First-principles data

Crystal & Space group & Method & Result \\
\hline
YCuSi & P63/mmc & r2SCAN meta-GGA & degree of current spin polarization (negative when minority-spin dominated) 0.0 % \\
Sr3Hg2 & P4/mbm, #127 & r2SCAN+rVV10 & degree of current spin polarization (negative when minority-spin dominated) 0.0 %; root-mean-square band velocity at EF 3.81 10⁵ m/s; ħω_p (minimum over directions) 2.63 eV; ρλ product 23.9 10⁻¹⁶ Ω m²; ρ × λ (best axis) 18.1 10⁻¹⁶ Ω m²; ρ × λ (worst-case axis) 28.5 10⁻¹⁶ Ω m² \\
ε-TiH2 & I4/mmm & r2SCAN meta-GGA & degree of current spin polarization (negative when minority-spin dominated) 0.0 % \\
ZrCu2Si2 & I4/mmm, #139 & r2SCAN meta-GGA & degree of current spin polarization (negative when minority-spin dominated) 0.0 % \\
ScVNi6 & P6_3/mmc, #194 & r2SCAN meta-GGA & degree of current spin polarization (negative when minority-spin dominated) 9 %; ħω_p (minimum over directions) 1.44 eV; largest plasma energy ħω_p along any direction 2.60 eV; ρλ product 34.3 10⁻¹⁶ Ω m²; ρ × λ (best axis) 27.0 10⁻¹⁶ Ω m²; ρ × λ (worst-case axis) 74.6 10⁻¹⁶ Ω m² \\
LuReC2 & P6_3/mmc, #194 & r2SCAN meta-GGA & degree of current spin polarization (negative when minority-spin dominated) 0.0 %; ħω_p (minimum over directions) 0.27 eV; largest plasma energy ħω_p along any direction 3.14 eV; ρλ product 48.4 10⁻¹⁶ Ω m²; ρ × λ (best axis) 32.4 10⁻¹⁶ Ω m²; Fermi velocity vF 6.28 10⁵ m/s \\
HoAgSb2 & P4/nmm, #129 & r2SCAN+rVV10 & degree of current spin polarization (negative when minority-spin dominated) 0.0 %; root-mean-square band velocity at EF 8.47 10⁵ m/s; ħω_p (minimum over directions) 2.27 eV; ρλ product 21.7 10⁻¹⁶ Ω m²; ρ × λ (best axis) 16.4 10⁻¹⁶ Ω m²; ρ × λ (worst-case axis) 60.8 10⁻¹⁶ Ω m² \\
NbCoP & Pnma, #62 & DFT (PBEsol) & degree of current spin polarization (negative when minority-spin dominated) 0.0 % \\
Hg3Tl7 & P6_3mc, #186 & r2SCAN meta-GGA & degree of current spin polarization (negative when minority-spin dominated) 0.0 % \\
Lu2RhCl2 & P-3m1, #164 & r2SCAN+rVV10 & degree of current spin polarization (negative when minority-spin dominated) -17 %; root-mean-square band velocity at EF 3.52 10⁵ m/s; ħω_p (minimum over directions) 0.71 eV; ρλ product 30.5 10⁻¹⁶ Ω m²; ρ × λ (best axis) 21.4 10⁻¹⁶ Ω m²; ρ × λ (worst-case axis) 206.6 10⁻¹⁶ Ω m² \\
K2BaNi2P2 & C2/m, #12 & r2SCAN+rVV10 & degree of current spin polarization (negative when minority-spin dominated) 0.0 %; root-mean-square band velocity at EF 3.82 10⁵ m/s; ħω_p (minimum over directions) 0.72 eV; ρλ product 34.5 10⁻¹⁶ Ω m²; ρ × λ (best axis) 13.3 10⁻¹⁶ Ω m²; ρ × λ (worst-case axis) 217.6 10⁻¹⁶ Ω m² \\
TaRh2B2 & Imm2, #44 & r2SCAN meta-GGA & degree of current spin polarization (negative when minority-spin dominated) 0.0 %; ħω_p (minimum over directions) 2.53 eV; largest plasma energy ħω_p along any direction 4.57 eV; ρλ product 17.2 10⁻¹⁶ Ω m²; ρ × λ (best axis) 11.1 10⁻¹⁶ Ω m²; ρ × λ (worst-case axis) 24.8 10⁻¹⁶ Ω m² \\